[GGA-PBE] molybdenum tungsten oxide (MoWO6) (Fm-3m), 1 + 1 superlattice (remark: doubtful: the gap is so narrow that the bands may be inverted): mean electron effective mass = 0.22 electron masses
[GGA-PBEsol] gallium aluminum phosphide (GaAlP2) (P3m1): mean electron effective mass = 0.28 electron masses
[GGA-PBE] Ge2SSe (Cm) (remark: doubtful: the gap is so narrow that the bands may be inverted): mean electron effective mass = 0.12 electron masses
[mBJ] scandium aluminum gallium nitride (Sc2AlGaN4) (P4/mmm), 1 + 1 superlattice: mean electron effective mass = 0.35 electron masses
[GGA-PBEsol] Ga3Al3P4As2 (Cm), 1 + 1 superlattice (remark: doubtful): mean electron effective mass = 0.12 electron masses
[GGA-PBEsol] sodium silver chloride (NaAgCl2) (P4/nmm), 4 + 4 superlattice: mean electron effective mass = 0.44 electron masses
[GGA-PBEsol] cubic lanthanum aluminum oxide (Pm-3m): mean electron effective mass = 0.52 electron masses
[GGA-PBEsol] TaBiPbSrO6 (Cm), 1 + 1 superlattice: mean electron effective mass = 0.82 electron masses